DFT results

Formula; Space group; System; Method; Result; observed
Sr3PbTe4; P4/mmm; (110) surface, 16.4 Å film; hybrid DFT (HSE06); theoretical Eg^dir 1.962 eV; -
orange HgI2; I4_1/amd, No. 141; nanosheet, 1 layer; HSE06+D3; theoretical Eg^dir 2.944 eV; bulk HgI2 (tetragonal, P42/nmc): band gap 2.13 eV (300 K, direct)
Sb4SeTe5; P2/m, No. 10; nanosheet, 1 layer; rev-vdW-DF2; theoretical Eg^dir 0.871 eV; -
Bi5SbS3Te6; Cm, No. 8; nanosheet, 2 layers; HSE06+D3(BJ); "theoretical Eg^dir 0.734 eV; directionally averaged hole effective mass (harmonic mean) 0.806 m_e"; -
CaHfO3; R-3, No. 148; (10-11) surface, 9.1 Å film; DFT (LDA); theoretical Eg^dir 3.614 eV; -
3R-YCuO2; -; -; hybrid DFT (HSE06); theoretical Eg^dir 4.032 eV; -
InGaS2Se; Cmc2_1, No. 36; nanosheet, 2 layers; HSEsol; theoretical Eg^dir 2.709 eV; -
LaBiO4; C2/c; -; hybrid DFT (HSE06); theoretical Eg^dir 2.692 eV; -